Within GGA-PBEsol, Ti5Ru6Al (Immm, no. 71) is found to have a density of states within about 0.4 eV of the Fermi level of 0.348 states/eV per atom.

Within GGA-PBEsol, the point defect Pb_In (site 2 of 2) in Ni6In2SnSb (P2, no. 3) (on 1 of 6 sublattice sites) is found to have a density of states within about 0.4 eV of the Fermi level of 0.601 states/eV per atom.

Within GGA-PBEsol, the neutral point defect Sc_Pd (site 3 of 5) in ScPd12Sn3 (P4/mmm, no. 123) (32 atoms/cell) is found to have a density of states within about 0.4 eV of the Fermi level of 0.409 states/eV per atom.

Y2IrPd3Ga4 (P-4m2) was studied in TM, where its density of states within about 0.4 eV of the Fermi level equals 0.554 states/eV per atom.

As substituting for C (next to 3 Nb and 1 Si) in NbMo2SiC4 (P3m1) (1 in 16) was studied in r²SCAN, where its density of states within about 0.4 eV of the Fermi level equals 0.476 states/eV per atom.

Within GGA-PBEsol, Ni10PbSiAs2 (I4/mmm) is found to have a density of states within about 0.4 eV of the Fermi level of 0.561 states/eV per atom and a highest zone-centre vibration of the computed cell of 324.0 cm⁻¹.

Within GGA-PBEsol, S substituting for B (6-fold site) in Ru2B3 (P63/mmc) (1 in 24) is found to have a density of states within about 0.4 eV of the Fermi level of 0.299 states/eV per atom.

Within LDA, the neutral point defect Rh_Si in MgRh2Si (P4/mmm, no. 123) (32 atoms/cell) is found to have a density of states within about 0.4 eV of the Fermi level of 0.403 states/eV per atom.

A neutral Rh vacancy in LaRhGa6 (P4/mmm) (32-atom cell) was studied in GGA-PBEsol, where its density of states within about 0.4 eV of the Fermi level equals 0.342 states/eV per atom.

The neutral point defect v_W in W3Ag (Pm-3m, no. 221) (32 atoms/cell) was studied in GGA-PBEsol, where its density of states within about 0.4 eV of the Fermi level equals 0.641 states/eV per atom.

Within GGA-PBEsol, the neutral point defect Co_Mn in MnRuCoGa (F-43m, no. 216) (32 atoms/cell) is found to have a density of states within about 0.4 eV of the Fermi level of 0.849 states/eV per atom, a spin polarisation near the Fermi level of 51.81 %, a net spin moment of the cell of 23.99 μB and a largest spin moment on one atom of 2.602 μB.

Ni6InGaN (F-43m, no. 216) was studied in HSE, where its density of states within about 0.4 eV of the Fermi level equals 0.326 states/eV per atom.

Within HSE, the neutral point defect v_N (site 4 of 6) in Hf5ZrN6 (Cm, no. 8) (36 atoms/cell) is found to have a density of states within about 0.4 eV of the Fermi level of 0.212 states/eV per atom.

Within GGA-PBEsol, the neutral point defect v_Pd (site 4 of 5) in ZrPd14Bi (P4/mmm, no. 123) (32 atoms/cell) is found to have a density of states within about 0.4 eV of the Fermi level of 1.008 states/eV per atom.

The neutral point defect v_La in BaLaAl2Ge2 (P-3m1, no. 164) (54 atoms/cell) was studied in HSE, where its density of states within about 0.4 eV of the Fermi level equals 0.381 states/eV per atom.

Within GGA-PBEsol, the point defect Li_Au (next to 5 Au, 4 Ca and 1 Sc) in CaScAu4 (P4/mmm, no. 123) (on 1 of 16 sublattice sites) is found to have a density of states within about 0.4 eV of the Fermi level of 0.465 states/eV per atom.